Calculated properties

crystal; case; method; remark; result
Ge(110) surface with each topmost Ge atom bonded to one H atom; etch step (*Ge)(*GeH)2Ge(OH) + H2O(g) + NH3(g) → (*GeH)2Ge(OH)2 + *GeH + NH3(g) (H2O breaking the Ge-Ge back bond, with NH3 as the proton's relay), 1.36 nm² cell; HSE06-D3(BJ)//r2SCAN+rVV10; "r2SCAN+rVV10 missed its lab check on barriers; a higher saddle may lie on the way; the saddle covers only a later part of the step; the saddle covers only part of the step"; reverse barrier from the adsorbed products 0.87 eV
a-Si3N4 surface at coverages of 4.3 nm⁻² for NH2 and 4.3 nm⁻² for NH; etch step (*N)3Si(NH2) + HCl(g) → (*N)3SiCl + NH3(g) (HCl replacing NH2), at the Si that starts bonded to N at 1.73, N at 1.73, N at 1.79 and N at 1.79 Å, whose 1.73 Å bond breaks, 1.16 nm² cell; rev-vdW-DF2//r2SCAN+rVV10; "r2SCAN+rVV10 missed its lab check on barriers; a higher saddle may lie on the way; its edge-sharing tetrahedra may be unusually reactive; one patch of a glass that a learned potential made; one site of one small amorphous model; the saddle covers only a later part of the step; the saddle covers only part of the step; the surface is metastable, as it has a lower form"; reverse barrier from the adsorbed products 0.80 eV
bare AlN(10-10); etch step CCl4(g) → CCl3 (on 2 Al) + Cl (on 1 Al), where the CCl3 is held only through its Cl, with no bond from its C to the surface (CCl4 breaking its C-Cl bond), 0.93 nm² cell; RPBE//r2SCAN+rVV10; "not checked against measurements; a far lower form of the product probably exists"; reverse barrier 0.23 eV
amorphous SiO2 with 1.4 free OH per nm²; "etch step (*O)2Si(OH)2 + H2O(g) → (*O)Si(OH)3 + *OH (H2O breaking the Si-O back bond, with a neighbouring group of the surface as the proton's relay; once the site has reacted with 1 H2O), at the Si that starts bonded to O at 1.61, O at 1.63, O at 1.63 and O at 1.64 Å, whose 1.63 Å bond breaks, 1.45 nm² cell"; HSE06-D3(BJ)//r2SCAN+rVV10; "r2SCAN+rVV10 missed its lab check on barriers; a higher saddle may lie on the way; one patch of a glass that a learned potential made; one site of one small amorphous model; other bonds change too; the saddle covers only a later part of the step; the saddle covers only part of the step; the surface is metastable, as it has a lower form"; backward barrier from a reaction intermediate 1.15 eV
Si(110) surface with its remaining dangling bonds terminated by H; reaction BH3(g) → BH2* + H* (dissociative adsorption) at two bonded surface atoms (bare Si and bare Si), 1.25 nm² cell; rev-vdW-DF2//r2SCAN+rVV10; "r2SCAN+rVV10 missed its lab check on barriers; a higher saddle may lie on the way; the saddle covers only a later part of the step; the saddle covers only part of the step"; reverse barrier 0.33 eV
Ga DB backed by three As atoms near the In0.5Ga0.5As(110)/Al2O3 interface; 1.2 Å into the In0.5Ga0.5As from interface 1, the upper (110) face of In0.5Ga0.5As against Al2O3, total charge 0, reaction: Ga-H → bare Ga + H in a nearby bond; RPBE; "one path at one site in one model; the bonds that change differ from those named; an end point may not be fully relaxed; the path dips below its end; not checked against measurements"; "reverse barrier 0.40 eV; ΔE = E_final − E_initial 0.90 eV"
Ga dangling bond back-bonded to three N atoms near the interface of SiO2 on the polar faces of GaN; 0.7 Å into the GaN from interface 1, the Ga face, (0001), of GaN against SiO2, total charge 0, reaction: among the atoms of Ga• + HF, a step that breaks N-Ga, Ga-F and O-H and forms Ga-H, Ga-F and Ga-O; DFT-HSE06; "one path at one site in one model; a more direct path may be much lower; the climb out of an intermediate well exceeds this barrier; more than one step, with one saddle converged; not checked against measurements"; reverse barrier 0.57 eV
unbroken Si-O bond near the interface between amorphous SiO2 and β-Ga2O3(-201); 1.7 Å into the amorphous SiO2 from interface 1, total charge 0, reaction: Si-O + H2 → Si-H + H-O; DFT-HSE06; "one path at one site in one model; the bonds that change differ from those named; an end point may not be fully relaxed; more than one step, with one saddle converged; not checked against measurements"; reverse barrier 1.59 eV
bare Ru(0001); reaction TiCl4 → TiCl3* + Cl* (dissociative adsorption), 1.01 nm² cell; rev-vdW-DF2//r2SCAN+rVV10; "r2SCAN+rVV10 missed its lab check on barriers; a higher saddle may lie on the way; other bonds change too; the saddle covers only a later part of the step; the saddle covers only part of the step"; reverse barrier 0.15 eV
hydroxylated monoclinic HfO2(-111), with 2.3 terminal OH and 2.3 bridging OH per nm²; "reaction O-SiH(NMe2)2* + H2O → O-SiH(NMe2)(OH)* + HNMe2 (co-reactant's ligand exchange; following O-H* + SiH(NMe2)3 → O-SiH(NMe2)2* + HNMe2; the grafted Si is bonded to one O of the surface), 1.31 nm² cell"; rev-vdW-DF2//r2SCAN+rVV10; "r2SCAN+rVV10 missed its lab check on barriers; a higher saddle may lie on the way; the barrier may be largely the molecule's release from another site; the by-product is still bonded"; reverse barrier from the adsorbed products 0.56 eV
amorphous Al2O3 with 7.2 OH per nm²; etch step *Al + *OH + HI(g) → *Al-I + H2O(g) (HI turning OH into H2O), 1.11 nm² cell; RPBE//r2SCAN+rVV10; "not checked against measurements; a higher saddle may lie on the way; a lower path may exist; one patch of a glass that a learned potential made; other bonds change too; the saddle covers only a later part of the step; the saddle covers only part of the step; the surface is metastable, as it has a lower form"; reverse barrier from the adsorbed products 0.08 eV
a regular Si-Si bond near the interface of SiO2 on Si0.75Ge0.25(001) strained to Si; 1.6 Å into the Si0.75Ge0.25 from interface 1, total charge 0, reaction: Si-Si + H2S → Si-SH + H-Si; DFT-HSE06; "one path at one site in one model; an end point may not be fully relaxed; more than one step, with one saddle converged; the products have a lower arrangement; not checked against measurements"; reverse barrier 1.08 eV